r2SCAN predicts that KMn₄As₃ (P4/mmm) has a maximum local moment m_max of 3.96 μB, a saturation magnetization of 0.00 T and an energy change from FM to the most stable non-FM ordering of -388 meV per magnetic atom.

r2SCAN gives La₃ZrN₄ (C2/c) a total magnetic moment per atom of 0.0 μB per atom.